Calculated properties

We ran HSE06 on NbNi5 (F-43m) and found that its Poisson's ratio (Hill average) is 0.294, its longitudinal speed of sound in a polycrystal is 6.380 km/s, its transverse speed of sound in a polycrystal is 3.449 km/s and its elastic Debye temperature is 507.3 K.